tetragonal Ti$_{2}$TaBi (P4/mmm)
functional: PET-OMAD-S (machine-learned potential)
C44: 51.97 GPa
Poisson's ratio (Voigt–Reuss–Hill average): 0.343
polycrystalline P-wave velocity: 3.910 km/s
transverse wave speed c$_{T}$ in a polycrystalline solid: 1.910 km/s
Debye temperature Θ$_{D}$ from the average sound velocity: 241.2 K

Ge3Sb2Se3Te3 (P1)
functional: PBEsol
remark: doubtful: the average over energy may be far from the value at the Fermi level itself, and can even change the other way
density of states N(E) averaged over approximately E$_{F}$ ± 0.4 eV: 0.228 states/eV per atom

tetragonal BaZnTiSe$_{4}$(1 0 1) slab (P4/nbm), 9.6-Å-thick slab
functional: HSEsol+SOC
remark: doubtful: it includes the strain energy of another functional's geometry
specific surface energy: 0.46 J m-2

cubic MoCo$_{2}$Al (Fm$\bar{3}$m), neutral aluminum-on-cobalt antisite, supercell size: 32 atoms, reference: pure elements
functional: HSE06
remark: doubtful: it includes the strain energy of another functional's geometry
defect formation enthalpy ΔH$_{f}$: 0.89 eV

hexagonal HfRh$_{3}$Ge$_{2}$ (P6$_{3}$/mmc), neutral rhodium vacancy defect (14-fold site), 36 atoms/cell
functional: r²SCAN+D3(BJ)
density of states N(E) averaged over approximately E$_{F}$ ± 0.4 eV: 0.376 states/eV per atom

Mg8SiGe3O16 (Pm)
functional: SevenNet-0 (machine-learned potential)
K$_{0}$: 112 GPa

monoclinic NbW$_{3}$Ni$_{4}$Ge$_{4}$ (Pm)
functional: r²SCAN-L
density of states N(E) averaged over approximately E$_{F}$ ± 0.4 eV: 0.463 states/eV per atom

tetragonal WCr$_{8}$(1 1 0) slab (I4/mmm), 6.1-Å-thick slab
functional: PBEsol
density of states N(E) averaged over approximately E$_{F}$ ± 0.2 eV: 1.196 states/eV per atom

orthorhombic DyMoB$_{4}$ (Pbam)
functional: PBEsol
density of states N(E) averaged over approximately E$_{F}$ ± 0.4 eV: 0.862 states/eV per atom
spin polarisation near the Fermi level: -81.65 %
maximum spin magnetic moment on a single atom: 4.832 Bohr magnetons

orthorhombic Fe$_{5}$Co$_{6}$Al(0 0 1) slab (Immm), 11.9-Å-thick slab
functional: PBEsol
density of states N(E) averaged over approximately E$_{F}$ ± 0.2 eV: 0.654 states/eV per atom
spin polarisation near the Fermi level: -44.92 %
maximum spin magnetic moment on a single atom: 2.881 Bohr magnetons

NbRuCoAg (Pmmm)
functional: PBEsol+DMFT
largest long-lived d-shell local moment in the paramagnetic state: 0.693 Bohr magnetons
maximum equal-time d-shell moment: 1.735 Bohr magnetons

rhombohedral Y$_{2}$Sc$_{3}$In$_{2}$N$_{7}$ (R3m), substitutional sulfur on the nitrogen site (site 3 of 7), substitution level 1/21
functional: HSE06
remark: doubtful: it includes the strain energy of another functional's geometry
energy of substitution: 0.69 eV

hexagonal ScAgSn(11$\bar{2}$0) slab (P$\bar{6}$m2), 4.7-Å-thick slab
functional: r2SCAN
mean nearest-neighbour (NN) spacing: 2.923 Å
geometric slab thickness excluding atomic radii: 2.689 Å
min. internuclear distance: 2.873 Å

KNaZnSe$_{2}$, film, in (001) orientation,, around 8 Å in thickness, indices relative to the ordered structure's axes, outermost Se exchanged for Te
functional: r2SCAN
electron affinity (EA): 2.50 eV

monoclinic Rb$_{2}$TaF$_{2}$Br$_{4}$ (C2/m), substitutional selenium on the bromine site (site 2 of 2), substitution level 1/16
functional: PBEsol
density of states N(E) averaged over approximately E$_{F}$ ± 0.4 eV: 0.274 states/eV per atom

Co4AgSe8 (F-43m), (001) surface, 10.0 Å film
functional: r2SCAN
specific surface energy: 0.38 J m-2